Computed values

When wurtzite silver(I) iodide is calculated with r2SCAN, the electronic permittivity by r2SCAN is 4.59. Measurements on it find an electronic permittivity of 4.2 (β (wurtzite)).

We ran r2SCAN on Ru3IrHgSb9Te3 (R3) and found that its electronic permittivity by r2SCAN is 21.85.

When Cs2 Na1 O9 P3 (R3, no. 146) is calculated with r2SCAN, the electronic permittivity by r2SCAN is 2.31.

We ran r2SCAN on O27 Pt8 Y8 (Cm, no. 8) and found that its electronic permittivity by r2SCAN is 7.10.